| crystal | space group | method | V/N [Å3/atom] |
|---|---|---|---|
| Sc2ZrAl | I4/mmm | r2SCAN | 21.4 |